DFT results

Calculations on a Zn atom (bonded to 4 O; 4.00 Å from the defect) at an O vacancy (charge 0; the missing O was bonded to 1 In and 2 Ga; nearest metals Ga at 1.9 Å, In at 2.2 Å, Ga at 3.0 Å, In at 3.0 Å and Zn at 3.5 Å) in amorphous InGaZnO4 (a-InGaZnO4) with LAK on r2SCAN geometries (remark: such values missed their lab check; a learned potential made the glass; includes a lasting rearrangement of the glass; the sign means little, as η is near 1) yield a quadrupole coupling C_Q of ⁶⁷Zn of 30.7 MHz.

Calculations on a Zn atom (bonded to 3 O; to 4 O without the defect; 2.46 Å from the defect) at an O vacancy (charge +2; the missing O was bonded to 1 In and 3 Zn; nearest metals In at 2.0 Å, Zn at 2.4 Å, Zn at 2.4 Å, Zn at 2.5 Å and Zn at 3.1 Å) in non-crystalline In–Ga–Zn oxide with [In]:[Ga]:[Zn] = 1:1:4 with LAK on r2SCAN geometries (remark: such values missed their lab check; a learned potential made the glass) yield a quadrupole coupling C_Q of ⁶⁷Zn of 53.0 MHz.

With r²SCAN, we obtain for a Zn atom (bonded to 5 O; to 4 O without the defect; 3.43 Å from the defect) at an O vacancy holding one H (charge +1; as H on metal; the missing O was bonded to 1 In, 1 Ga and 2 Zn; nearest metals Ga at 1.7 Å, In at 2.2 Å, Zn at 2.9 Å, Zn at 3.0 Å and Zn at 3.0 Å) in amorphous In-Ga-Zn oxide (In:Ga:Zn = 3:1:2) (remark: such values missed their lab check; a learned potential made the glass; includes a lasting rearrangement of the glass) a quadrupole coupling C_Q of ⁶⁷Zn of -22.6 MHz and a field-gradient asymmetry η of 0.24.